Computed values

RPBE on r2SCAN geometries gives Pt replacing C in ditantalum carbide in P-3m1 (remark: not checked against measurements) a solution energy (against bulk Pt and diamond) of 6.18 eV.

rev-vdW-DF2 gives an ordered monolayer of the carboxylic acid C7HF5O2 (R-COOH → RCOO* + H*, R = pentafluorophenyl, H* on a surface anion) on bare monoclinic ZrO2(-111) (2.25 molecules per nm², 1 per cell) (remark: this kind of calculation missed its lab check; such tilts were far too large) a tilt of the tails from the surface normal of 50 degrees.

RPBE predicts that the Σ3 (111)[1-10] symmetric tilt CSL boundary in CsCl-type RhAl with Rh substituted by Ti (one solute per 0.61 nm² of boundary area) (remark: not checked against measurements; the fracture surfaces are metastable) has a Rice-Wang change in the work of separation per solute atom (negative if embrittling) (solute left where the cleavage finds it) of -0.14 eV.

r2SCAN with half a core hole gives a random O atom in amorphous In-Ga oxide (In:Ga = 1:5) (defect-free) (remark: such values missed their lab check; a learned potential made the glass) an onset of the O K-edge absorption (where the cross-section reaches 0.25 Mb, with 1 eV broadening, calibrated to ZnO's measured peak, mean over 64 sites) of 532.69 eV, an onset of the O K-edge absorption (where the cross-section reaches 0.25 Mb, with 1 eV broadening, calibrated to ZnO's measured peak, lowest of 64 sites) of 530.89 eV, an onset of the O K-edge absorption (where the cross-section reaches 0.25 Mb, with 1 eV broadening, calibrated to ZnO's measured peak, highest of 64 sites) of 533.47 eV, a scatter (1σ) of the onset of the O K-edge absorption (over 64 sites) of 0.52 eV, an onset of the O K-edge absorption (where the cross-section reaches 0.25 Mb, with 1 eV broadening, calibrated to ZnO's measured peak, mean over the 37 sites where it's bonded to 3 Ga) of 532.93 eV and an onset of the O K-edge absorption (where the cross-section reaches 0.25 Mb, with 1 eV broadening, calibrated to ZnO's measured peak, mean over the 21 sites where it's bonded to 1 In and 2 Ga) of 532.40 eV.

transition-state theory on RPBE with r2SCAN+rVV10's prefactor gives an adsorbed Mn monomer on Ta(110) stretched biaxially by 3% (remark: not checked against measurements) a rate per path of hopping in the easiest direction (25 °C) of 1e+06 s⁻¹, a rate per path of hopping in the easiest direction (100 °C) of 2e+07 s⁻¹, a rate per path of hopping in the easiest direction (250 °C) of 5.9e+08 s⁻¹ and a rate per path of hopping in the easiest direction (400 °C) of 3.9e+09 s⁻¹.

rev-vdW-DF2 predicts that the band of the bend of OH bonded to Si (mixed with the Si-O stretch of OH bonded to Si; motion of the slab's own bonds; the higher in wavenumber of 2 such; one mode per cell) at the reacting site before the step O-SiMe3* + AlMe2(OiPr) → O-AlMe(OiPr)* + SiMe4 (earlier: SiMe3(NMe2) binds at O-H and loses NMe2 as HNMe2) on α-cristobalite SiO2(101) surface with 4.9 single silanol groups per nm² (in-plane cell area of 1.6 nm²) (remark: such values missed their lab check in r2SCAN+rVV10) has a harmonic wavenumber of 974 cm-1.

r2SCAN gives an O atom (bonded to 3 In and 1 Zn; 3.55 Å from the defect) at interstitial H (charge -1; as H on metal; nearest metals Zn at 1.6 Å, Zn at 2.4 Å, In at 2.7 Å, In at 3.3 Å and In at 3.4 Å) in non-crystalline In-Zn oxide of metal composition In:Zn = 2:1 (remark: not checked against measurements; a learned potential made the glass; usually not the lowest form at this charge; without the cell's charged background, about 0.2 eV higher per unit of positive charge; with the core hole its sign may differ) an initial-state O 1s binding-energy shift (relative to its element's mean in the defect-free film) of -0.28 eV and an initial-state O 1s binding-energy shift (relative to the same atom without the defect) of -0.02 eV.

r2SCAN on HSE06 geometries predicts that a defect pair of Sc replacing Hf and Sc replacing Hf in monoclinic hafnium(IV) oxide (charge -1, spin 1/2, about C1 symmetry, nucleus: Sc with 7 O at 2.06 to 2.26 Å, part of the defect, 2.14 Å from the atom with the most spin) (remark: this charge is never the stable one) has a net spin on the atom (in its Voronoi cell) of -0.013 electrons.

r2SCAN predicts that an unsaturated bond on a Si atom bonded to three O atoms, close to the interface of SiO2 on Si0.5Ge0.5(001) strained to match Si (3.6 Å into the amorphous SiO2 from interface 2, total charge 0, reaction: Si-Cl + H2O → Si-OH + HCl) (remark: one path at one site in one model; not checked against measurements) has an energy of the transition state relative to the neutral passivated site alone and H2O in the gas of 1.00 eV and an energy of the final state relative to the neutral passivated site alone and H2O in the gas of -0.34 eV.

ωB97X-D3(BJ) predicts that the gas-phase ligand exchange Mo((CH3)3CN)2(N(CH3)2)2 + AlH3 → MoH((CH3)3CN)2(N(CH3)2) + AlH2(N(CH3)2) has a Mo-H distance (new bond in the first product) of 1.72 Å, a Mo-H Mayer bond order (new bond in the first product) of 0.90, a Hirshfeld charge on the Mo in the first product of 0.65 e, a Al-N distance (new bond in the second product) of 1.77 Å, a Al-N Mayer bond order (new bond in the second product) of 1.20 and a Hirshfeld charge on the Al in the second product of 0.49 e.

HISS gives C on Si's site near the interface of nitrided SiO2 on the polar faces of 4H-SiC (1.1 Å into the 4H-SiC from interface 2, the C face, (000-1), of 4H-SiC against nitrided SiO2, at a site bonded to 2 C + 2 N) (remark: one site in one model; includes a wider rearrangement of the stack; the same calculation in HSE06 missed its lab check) an effective correlation energy U (charge -1) of 0.96 eV.

LAK on r2SCAN geometries predicts that an O atom (bonded to 3 In; 3.03 Å from the defect) at an O vacancy (charge 0; the missing O was bonded to 2 In and 2 Ga; nearest metals In at 2.0 Å, Ga at 2.0 Å, Ga at 2.4 Å, In at 2.9 Å and In at 3.4 Å) in non-crystalline In-Ga oxide of metal composition In:Ga = 1:1 (remark: such values missed their lab check; a learned potential made the glass) has a quadrupole coupling C_Q of ¹⁷O of 4.02 MHz.

rev-vdW-DF2 predicts that SiCl4 on EtCp-precovered (1.9 nm⁻²) Co/Si-terminated CoSi(100) (in-plane cell area 1.56 nm²) has a shortest bond from adsorbate Cl to surface Co of 2.59 Å and a longest Cl-Si bond length within the adsorbate of 2.07 Å.

r2SCAN+rVV10 predicts that the etch step (*Si)2SiCl2 → the surface without it + SiCl2(g) (SiCl2 leaving; once the site has reacted with 1 Cl2) on Cl-terminated Si(111) with one Cl per top-layer Si atom (surface area of 1.15 nm² per cell) (remark: a structure isn't fully relaxed; an adsorbed atom starts beneath the surface; includes the strain of a crowded layer; its electronic state is in doubt) has a zero-point correction to the activation barrier of -0.07 eV.

r2SCAN+rVV10 gives AlN:Hf,C (rock salt, Hf cation fraction 2.08%, C anion fraction 2.08%) (fully relaxed, single Al47HfCN47 SQS) an effective coordination number of Al of 6.0, a mean bond length of Al of 2.024 Å, an effective coordination number of Hf of 6.0, a mean bond length of Hf of 2.122 Å, an effective coordination number of N of 6.0 and a mean bond length of N of 2.026 Å.

r2SCAN gives interstitial F in amorphous In-Ga-Zn oxide (In:Ga:Zn = 1:2:1) (mean over sites) (remark: a learned potential made the glass; not checked against measurements; a lower hop is often missed; one hop doesn't show how mobile it is) a lowest single-hop barrier (charge -1, F moves to another place) of 0.92 eV.

r2SCAN predicts that hafnium(IV) carbide in Fm-3m (tensile loading in the [110] direction, uniaxial stress state) has a true tensile stress (at 1% tensile strain) of 4.53 GPa, a true tensile stress (at 2.5% tensile strain) of 11.0 GPa, a true tensile stress (at 5% tensile strain) of 20.8 GPa, a true tensile stress (at 7.5% tensile strain) of 29.3 GPa, a true tensile stress (at 10% tensile strain) of 36.7 GPa and a true tensile stress (at 12.5% tensile strain) of 43.0 GPa.

PBEsol gives C diffusion along the coincidence interface of Ru(0001) with Si-terminated 3C-SiC(111) (4:3 supercell match, relative rotation 30°, with the strain (1.4% and 1.4%) applied to SiC) (remark: the same calculation in r2SCAN missed its lab check; an idealized interface) a migration barrier of the interstitial C (along [2-1-10]) of 1.46 eV and a migration barrier of the interstitial C (along [01-10]) of 1.46 eV.

HSE06 gives Si on Ge's site in Ge4SeS3 in P-1 (an ordered alloy, on the 2i site with 3 S neighbours at a mean 2.44 Å, with the pure elements as reservoirs) (remark: not checked against measurements) a formation energy with Fermi level in mid gap of 0.33 eV, a most stable charge with Fermi level in mid gap of 0.00 e, a formation energy with Fermi level at valence band top (charge +2) of 0.23 eV, a formation energy with Fermi level at valence band top (charge +1) of 0.23 eV and a formation energy with Fermi level at valence band top (charge 0) of 0.33 eV.

r2SCAN+rVV10 predicts that the etch step (*Ge)(*Si)(*SiH)GeF + HF(g) + H2O(g) → (*Ge)(*SiH)GeF2 + *SiH + H2O(g) (HF breaking the Ge-Si back bond, with H2O as the proton's relay) on Si0.5Ge0.5(100)-(2×1):H (one H per dimer atom) (Ge site, starting neighbours F 1.77 Å, Si 2.40 Å, Si 2.47 Å, Ge 2.44 Å, the 2.40 Å bond breaks, 1.22 nm² surface cell) (remark: one random arrangement of the alloy) has a lower bound on the transition state's imaginary frequency of 795 cm-1.

r2SCAN on r2SCAN+rVV10 geometries gives a free-standing (001) film of 6 cation layers cut from polar orthorhombic (Pca21) Hf0.5Zr0.5O2 (polar axis c, Hf and Zr in alternate planes, 1×2 cell, with 2 × (OH⁻ added on the positive face and H⁺ added on the negative face), doped with 2 Sc for Hf and 1 O vacancy per 53 Å² cell, dopants in the outermost cation layer at the polarization's positive face) (remark: the same calculation in r2SCAN+rVV10 missed its lab check; includes a lasting rearrangement of the host; includes a rearrangement of a face with the dopants in the middle) a segregation energy from the film's middle (negative if favorable) of -0.097 eV per Sc.

ωB97M-V/SMD//B3LYP-D4 predicts that H3PO4-induced splitting of Sn(OH)-OSnOH (SnO model cluster) at its Sn–O bond under aqueous conditions (3 additional explicit water molecules, 1 M etchant, pathway in which the metal first binds the incoming group) (remark: this method missed its lab check; includes the metal's uptake of water; the metal may hold too few waters; forms with a further bridge, which can be much lower, were left out) has a Gibbs energy of the reactant complex relative to the separated reactants (25 °C) of -99.6 kJ/mol, a Gibbs energy of the first transition state relative to the separated reactants (Sn-O forms, 25 °C) of -90.2 kJ/mol, a Gibbs energy of the intermediate relative to the separated reactants (with the bond whole and a new group other than water on the metal, 25 °C) of -123.2 kJ/mol and a Gibbs energy of the product complex relative to the separated reactants (25 °C) of -102.2 kJ/mol.

r2SCAN predicts that Mn on the Al site at the coincidence interface between RuAl(110) and O-terminated α-quartz SiO2(0001) (1 solute per 1.26 nm², 10:6 surface unit cell match, twist angle 0°, SiO2 strain 1.1% and -1%) (remark: not checked against measurements; an idealized interface, with no sites tried inside the SiO2; the partner has distorted; the host has moments that may be an artifact; the interface was relaxed in a higher electronic state) has a segregation energy from a substitutional site in bulk RuAl (negative if bound) (most stable site) of -0.25 eV.

r2SCAN+rVV10 predicts that anatase TiO2(001) with 3.1 HCl per nm² adsorbed on the clean surface (surface area of 1.28 nm² per cell) (remark: a rebuilt layer, which a real surface needn't reach; the starting surface has a lower form) has a number of broken back bonds in the cell of 3.

r2SCAN gives an O atom (bonded to 4 In; 3.80 Å from the defect) at an O vacancy with one H 2.0 Å away (charge -1; as H on metal; the missing O was bonded to 1 In, 1 Ga and 1 Zn; the metals nearest to the vacant site are Zn at 1.6 Å, Ga at 1.7 Å, In at 2.3 Å, Zn at 3.4 Å and In at 3.4 Å) in amorphous In-Ga-Zn oxide (In:Ga:Zn = 5:1:6) (remark: such values missed their lab check; a learned potential made the glass; it may ionize in a larger cell; metals trap two of the electrons, and in HSE06 such forms are almost never as stable as charge +1) a quadrupole coupling C_Q of ¹⁷O of 1.99 MHz and a field-gradient asymmetry η of 0.54.

PBEsol on r2SCAN geometries predicts that an extra Ti atom in amorphous W39Si23N38 (relaxed from the largest voids, mean over sites) (remark: not checked against measurements; a learned potential made the glass; an estimate, as the glass settled further at some sites; the glass settled further at some sites) has a solution energy (against bulk Ti) of -2.04 eV.

ωB97M-V without VV10//ωB97X-D3(BJ) gives gaseous AsMe2(tBu) (name: (tert-butyl)dimethylarsine) (remark: not checked against measurements) a mean static electronic polarizability of 16.3 Å³.

r2SCAN+rVV10 gives the etch step CHF3(g) → CHF (on 1 N) + 2 F (each on 1 Si), with the surface's Si-N parted, and Si-N and Si-N formed (CHF3 breaking its C-F bond) on bare β-Si3N4(0001) (1.50 nm² cell) (remark: the surface is metastable, as it has a lower form; so low a frequency is only rough) a lower bound on the transition state's imaginary frequency of 62 cm-1.

r2SCAN gives the 12 O atoms (those within 4 Å of the defect) at interstitial H (charge -1; as H on metal; nearest metals Zn at 1.8 Å, In at 1.9 Å, In at 2.9 Å, In at 3.3 Å and In at 3.4 Å) in amorphous multicomponent oxide with In, Ga and Zn cations in a mole ratio of 10:1:1 (remark: not checked against measurements; a learned potential made the glass; the structure isn't a minimum in HSE06; usually not the lowest form at this charge; without the cell's charged background, about 0.2 eV higher per unit of positive charge) a mean initial-state O 1s binding-energy shift (relative to the same atoms without the defect) of -0.12 eV.

ωB97M-V/C-PCM//B3LYP-D4 predicts that the aqueous cleavage of the Si-O bond of Si(CH3)2-O in the ring Si(CH3)2O(SiH2O)3 (a cluster model of a low-k organosilicate) by acid hydrolysis with H3O⁺ (3 added explicit waters, c(etchant) = 1 mol/L, along the associative path) (remark: this method missed its lab check; in ωB97M-V/SMD it lies below a neighboring minimum, so is no barrier from that side; probably too high, as the hydronium must stay beside the bond) has a Gibbs energy of the second transition state relative to the separated reactants (Si-O breaks and H transfer, 25 °C) of 101.3 kJ/mol.

harmonic transition-state theory on r2SCAN+rVV10//rev-vdW-DF2 predicts that the reaction Rh(hfac)(CO)2* → Rh(CO)2* + hfac* on Rh(211) precovered with 5.6 O per nm² (1.78 nm² cell, hfac: hexafluoroacetylacetonate) (remark: the same calculation in rev-vdW-DF2 missed its lab check on clean surfaces' barriers; the slab's lower magnetic state isn't used; may be too fast, as any rise to the separated fragments isn't counted; DFT didn't follow the whole path) has a log10 of the forward rate constant in s⁻¹ (200 °C) of 5.0, a log10 of the forward rate constant in s⁻¹ (300 °C) of 6.5, a log10 of the forward rate constant in s⁻¹ (400 °C) of 7.5 and a log10 of the reaction probability per collision from the gas (300 °C, if the layer doesn't block it) of 0.0.

B3LYP-D4/C-PCM predicts that the combined attack of HF and H3O⁺ on a Sc(OH)F(H2O)-OSc(OH)2(H2O) cluster representing Sc2O3 with Sc–O bond rupture in aqueous medium (with 3 extra waters treated explicitly, 1 mol L⁻¹ preassembled etchant, metal first coordinates the incoming group) (remark: this method missed its lab check; another path, with a much lower barrier, may be taken instead; the metal has fewer neighbors than in many solids, so may react far more easily than its film; the metal may hold too few waters; ωB97M-V's barriers on metals are below measured ones; forms with a further bridge, which can be much lower, were left out) has a Gibbs energy rise at 25 °C (between the two points that set ωB97M-V's barrier) of 48.8 kJ/mol.